DFT results

HfTi2N3 (I4/mmm) was studied in PET-OMat-S (machine-learned potential), where its ΔHf equals -1.78 eV atom⁻¹.
Within DFT (PBEsol), Sn5Si2Ge (I-42m) is found to have a ΔHf of 0.09 eV atom⁻¹.
La1 Ni2 Pt3 (Cmmm, No. 65) was studied in SevenNet-l3i5 (machine-learned potential), where its ΔHf equals -0.63 eV atom⁻¹.
Al2 As3 Ga2 Sb1 (Cmm2, No. 35) was studied in PET-OMat-S (machine-learned potential), where its ΔHf equals -0.32 eV atom⁻¹.
A two-dimensional crystal of Cr1 Si1 Te3 (R-3, No. 148) (1L) was studied in DFT (LDA) (remark: doubtful: it includes the strain energy of another functional's geometry), where its ΔHf equals -0.05 eV atom⁻¹.
Within DFT (PBEsol), Al2B4N3P3 (Cm) is found to have a ΔHf of -0.36 eV atom⁻¹.
YNi5 (P6/mmm) was studied in DFT (LDA), where its ΔHf equals -0.34 eV atom⁻¹. Measurements on it find a formation enthalpy of -204 kJ/mol, or -0.353 eV/atom (298 K, aluminium solution calorimetry).
In3 O6 Y1 (Pm, No. 6) was studied in DFT (r2SCAN), where its ΔHf equals -2.28 eV atom⁻¹.